Computed values

compound	case	functional	binding energy Eb (p-type limit, EF = Ev, positive means attraction) [eV]	binding energy Eb (EF = Ev + Eg/2, positive means attraction) [eV]	binding energy Eb (n-type limit, EF = Ec, positive means attraction) [eV]	binding energy Eb (neutral defects, positive means attraction) [eV]
zinc blende SiGe	complex of boron on the germanium site and phosphorus on the germanium site, ordered arrangement of the alloy atoms	HSE	0.27	0.27	0.27	1.36